Simulation summary

According to r2SCAN+rVV10, RbTlCdO₂ [C2/m] has a distance to the next valence band of 0.53 eV.

According to r2SCAN+rVV10, C₁₆H₁₂N₂O₅ [P-1] has a distance to the next valence band of 0.39 eV.

According to r2SCAN, LiAgGa₂Se₄ [I-4] has a distance to the next valence band of 0.06 eV.

According to r2SCAN, LiAg₂ScF₆ [P2₁/c] has a distance to the next valence band of 0.00 eV.

At the r2SCAN+rVV10 level, BaGeSe₃ [Cmce] shows a distance to the next valence band of 0.02 eV.

According to r2SCAN+rVV10, Ba₅Bi₂O₂ [C2/m] has a distance to the next valence band of 0.13 eV.

According to r2SCAN+rVV10, Cs₂LiScAs₂ [Ibam] has a distance to the next valence band of 0.64 eV.

At the r2SCAN level, SrPd₂P₃ [P2₁/c] shows a distance to the next valence band of 0.00 eV.